We ran PET-OMat-S (machine-learned potential) on Fe5Si (010) (Cmmm, no. 65) (17.7 Å slab) and found that its γ_surf is 2.76 J m-2. We ran MACE-MPA-0 (machine-learned potential) on the (010) surface of FeIr5 (Cm) (4.1 Å film) and found that its γ_surf is 2.69 J m-2.